Computed values

r2SCAN gives ordered BeHg2Te0.5Se2.5 (Cm, monoclinic) (-4.5% biaxial strain in the (001) plane) (remark: without LO-TO splitting) a highest-frequency Γ mode without LO–TO splitting of 536 1/cm.